Calculated properties

Compound	Case	Theory	Remark	Result
O-substituted GaN (P63mc, N-site dopant fraction 2.78%, dopant concentration 1.2×10²¹ cm⁻³)	periodic neutral impurities, r2SCAN lattice of the undoped host, spin-orbit coupling neglected	DFT-r2SCAN	not checked against measurements	Fermi level relative to the conduction band minimum 1.297 eV
Si₃Ge:As (P-4m2, 4.17% of Si sites, [As] = 1.5×10²¹ cm⁻³)	ordered alloy, periodic array of neutral dopants, site beside 2 Si and 2 Ge, at the undoped r2SCAN lattice, site symmetry mm2, no spin-orbit coupling	HSE06 on r²SCAN geometries	not checked against measurements; another form is close in energy, and other methods may prefer it; the sampled k-points may miss some valleys	EF − EC (undoped host with the same number of electrons in jellium) 0.549 eV
tetragonal SnO₂ (P42/mnm) doped with 8.6×10²⁰ cm⁻³ Nb (3.12% of the Sn sites)	periodic neutral impurities, r2SCAN lattice of the undoped host, spin-orbit coupling neglected	LAK on r²SCAN geometries	not checked against measurements; dopant states pin the Fermi level, so the carrier count is an estimate	Fermi level relative to the conduction band minimum 0.522 eV
F-43m 3C-SiC with 0.926% As occupancy of the C site (4.5×10²⁰ cm⁻³)	periodic neutral impurities, r2SCAN lattice of the undoped host, spin-orbit coupling neglected	LAK on r²SCAN geometries	not checked against measurements	Fermi level relative to the conduction band minimum 0.262 eV
La-substituted ZnO (P63mc, Zn-site dopant fraction 6.25%, dopant concentration 2.6×10²¹ cm⁻³)	periodic neutral impurities, r2SCAN lattice of the undoped host, spin-orbit coupling neglected	LAK on r²SCAN geometries	not checked against measurements; the Fermi level is uncertain	Fermi level relative to the conduction band minimum 1.651 eV
Ia-3 phase of In₂O₃ with fluorine incorporated at 2.08% of its oxygen sites (9.5×10²⁰ dopants per cm³)	periodic neutral impurities, r2SCAN lattice of the undoped host, spin-orbit coupling neglected	TASK on r²SCAN geometries	not checked against measurements	Fermi level position above the conduction band edge of the undoped host in the rigid-band approximation (RBA) at the same electron count 1.110 eV; rigid-band DOS at EF of the host at the same n-type carrier concentration 1.6e+21 per eV per cm³
InP (F-43m) with Si on 6.25% of the In sites (1.2×10²¹ cm⁻³)	periodic array of neutral dopants, at the undoped r2SCAN+rVV10 lattice, no spin-orbit coupling	TASK on r²SCAN geometries	not checked against measurements; the sampled k-points may miss some valleys	EF − EC (undoped host with the same number of electrons in jellium) 0.865 eV
F-43m 3C-SiC with 0.926% Bi occupancy of the C site (4.5×10²⁰ cm⁻³)	periodic neutral impurities, r2SCAN lattice of the undoped host, spin-orbit coupling neglected	TASK on r²SCAN geometries	not checked against measurements	EF − EC (undoped host with the same number of electrons in jellium) 0.325 eV
3C-SiC (F-43m) with As on 1.56% of the C sites (7.6×10²⁰ cm⁻³)	periodic array of neutral dopants, at the undoped r2SCAN lattice, no spin-orbit coupling	DFT-r2SCAN	not checked against measurements	Fermi level position above the conduction band edge of the undoped host in the rigid-band approximation (RBA) at the same electron count 0.421 eV; rigid-band DOS at EF of the host at the same n-type carrier concentration 2.9e+21 per eV per cm³
Si3Ge (P-4m2) with Te on 12.5% of the Ge sites (1.5×10²¹ cm⁻³)	ordered alloy, periodic array of neutral dopants, at the undoped r2SCAN lattice, no spin-orbit coupling	TASK on r²SCAN geometries	not checked against measurements; the sampled k-points may miss some valleys	EF − EC (undoped host with the same number of electrons in jellium) 0.822 eV
zirconium-doped R3m InGaZnO₄ with a dopant concentration of 1.4×10²¹ cm⁻³ (11.1% of the zinc sites)	crystal with separate Ga and Zn layers, neutral dopants in a periodic supercell, undoped r2SCAN lattice parameters, without SOC	HSE06 on r²SCAN geometries	not checked against measurements	Fermi level position above the conduction band edge of the undoped host in the rigid-band approximation (RBA) at the same electron count 1.896 eV; rigid-band DOS at EF of the host at the same n-type carrier concentration 3e+21 per eV per cm³
InAs (F-43m) with S on 6.25% of the As sites (1.1×10²¹ cm⁻³)	periodic array of neutral dopants, at the undoped r2SCAN+rVV10 lattice, no spin-orbit coupling	TASK on r²SCAN geometries	not checked against measurements; the sampled k-points may miss some valleys	EF − EC (undoped host with the same number of electrons in jellium) 1.399 eV
InGaZnO4 (R3m) with Zr on 11.1% of the Ga sites (1.4×10²¹ cm⁻³)	crystal with Ga and Zn in separate layers, periodic array of neutral dopants, at the undoped r2SCAN lattice, no spin-orbit coupling	LAK on r²SCAN geometries	not checked against measurements	EF − EC (undoped host with the same number of electrons in jellium) 1.312 eV
InGaZnO₄:Sn (R3m) at a doping concentration of 4.9×10²⁰ cm⁻³ (4% of In replaced)	crystal with separate Ga and Zn layers, neutral dopants in a periodic supercell, undoped r2SCAN lattice parameters, without SOC	TASK on r²SCAN geometries	not checked against measurements	EF − EC (undoped host with the same number of electrons in jellium) 0.718 eV
cerium-doped R3m InGaZnO₄ with a dopant concentration of 3.1×10²¹ cm⁻³ (25% of the indium sites)	crystal with separate Ga and Zn layers, neutral dopants in a periodic supercell, undoped r2SCAN lattice parameters, without SOC	TASK on r²SCAN geometries	not checked against measurements; dopant states pin the Fermi level, so the carrier count is an estimate	Fermi level relative to the conduction band minimum 0.614 eV
Si (Fd-3m) with As on 1.85% of the Si sites (9.2×10²⁰ cm⁻³)	periodic array of neutral dopants, at the undoped r2SCAN lattice, no spin-orbit coupling	DFT-r2SCAN	not checked against measurements	Fermi level position above the conduction band edge of the undoped host in the rigid-band approximation (RBA) at the same electron count 0.260 eV; rigid-band DOS at EF of the host at the same n-type carrier concentration 6.4e+21 per eV per cm³
Se-substituted GaN (P63mc, N-site dopant fraction 2.78%, dopant concentration 1.2×10²¹ cm⁻³)	periodic neutral impurities, r2SCAN lattice of the undoped host, spin-orbit coupling neglected	TASK on r²SCAN geometries	not checked against measurements	Fermi level position above the conduction band edge of the undoped host in the rigid-band approximation (RBA) at the same electron count 1.325 eV; rigid-band DOS at EF of the host at the same n-type carrier concentration 2e+21 per eV per cm³
β-Ga₂O₃ (space group C2/m) doped with 3.2×10²¹ cm⁻³ W (8.33% substitution on the Ga sublattice)	uncharged dopants in a regular array, each next to 6 oxygen atoms, r2SCAN lattice as before doping, mirror-only site symmetry, SOC ignored	DFT-r2SCAN	not checked against measurements; dopant states pin the Fermi level, so the carrier count is an estimate	Fermi level relative to the conduction band minimum 0.349 eV
P63mc 4H-SiC with 2.78% Sb occupancy of the C sublattice (1.3×10²¹ cm⁻³)	charge-neutral periodic doping, hexagonal site bonded to 4 silicon atoms, cell fixed to the undoped r2SCAN lattice, dopant site symmetry 3m, no spin-orbit interaction	HSE06 on r²SCAN geometries	not checked against measurements; another form is close in energy, and other methods may prefer it	Fermi level relative to the conduction band minimum 0.307 eV
germanium-doped R3m InGaZnO₄ with a dopant concentration of 1.4×10²¹ cm⁻³ (11.1% of the gallium sites)	crystal with separate Ga and Zn layers, neutral dopants in a periodic supercell, undoped r2SCAN lattice parameters, without SOC	DFT-r2SCAN	not checked against measurements	EF − EC (undoped host with the same number of electrons in jellium) 1.344 eV
silicon-doped R3m InGaZnO₄ with a dopant concentration of 1.4×10²¹ cm⁻³ (11.1% of the indium sites)	crystal with separate Ga and Zn layers, neutral dopants in a periodic supercell, undoped r2SCAN lattice parameters, without SOC	HSE06 on r²SCAN geometries	not checked against measurements	Fermi level relative to the conduction band minimum 1.358 eV
Si-doped GaAs (F-43m, 8.1×10²⁰ cm⁻³, 3.7% of Ga sites substituted)	periodic neutral impurities, r2SCAN lattice of the undoped host, spin-orbit coupling neglected	LAK on r²SCAN geometries	not checked against measurements; the sampled k-points may miss some valleys	EF − EC (undoped host with the same number of electrons in jellium) 0.617 eV
As-substituted 3C-SiC (F-43m) at a doping level of 3.0×10²¹ atoms/cm³ (6.25% of C lattice positions)	periodic neutral impurities, r2SCAN lattice of the undoped host, spin-orbit coupling neglected	DFT-r2SCAN	not checked against measurements	EF − EC (undoped host with the same number of electrons in jellium) 0.963 eV
ZnO (P63mc) with Mo on 2.08% of the Zn sites (8.8×10²⁰ cm⁻³)	periodic array of neutral dopants, at the undoped r2SCAN lattice, no spin-orbit coupling	TASK on r²SCAN geometries	not checked against measurements	EF − EC (undoped host with the same number of electrons in jellium) 1.419 eV